compound, symmetry, method, result
ordered Sr1.5Ca0.5Pt, #115, PBEsol, phonon-limited resistivity along the most conductive direction at 300 K 15.55 μΩ·cm; resistivity anisotropy ρ_max/ρ_min 1.33; phonon contribution to the electrical resistivity at 77 K (Ziman formula) 4.15 μΩ·cm; phonon-limited (1/ρ)(dρ/dT) at T = 300 K 0.34 % per K; Drude relaxation time at 300 K 81.2 fs; plasma frequency (PBEsol) 1.80 eV
BaRh2GeAs, #107, r2SCAN, phonon-limited resistivity along the most conductive direction at 300 K 32.31 μΩ·cm; resistivity anisotropy ρ_max/ρ_min 1.99; phonon-limited resistivity at 77 K from the Ziman formula (r2SCAN) 7.04 μΩ·cm; temperature coefficient of the phonon-limited resistivity at 300 K in r2SCAN 0.354 % per K; Drude relaxation time at 300 K (r2SCAN) 10.5 fs; ħω_p (r²SCAN) 3.47 eV
ScMgH4, #123, PBEsol, phonon-limited resistivity along the most conductive direction at 300 K 11.23 μΩ·cm; resistivity anisotropy ρ_max/ρ_min 1.89; 300 K nanowire resistivity for a square cross section 8 nm on a side 19.1 μΩ·cm